crystal; symmetry; system; method; remark; result
cubic GaAl3P4; #215; phosphorus-site bismuth, ordered alloy; DD-RSH-CAM; -; "distance from the Bi atom to its nearest neighbour, Al (charge +1) 2.65 Å; displacement of the Bi atom from the lattice site (charge +1) 0.09 Å; distance from the Bi atom to its nearest neighbour, Al (charge 0) 2.61 Å; displacement of the Bi atom from the lattice site (charge 0) 0.02 Å"
zinc-blende AlAs; F-43m; Bi on As's site; DFT (r2SCAN); this charge state isn't settled; "distance from the Bi atom to its nearest neighbour, Al (charge +1) 2.66 Å; displacement of the Bi atom from the lattice site (charge +1) 0.07 Å"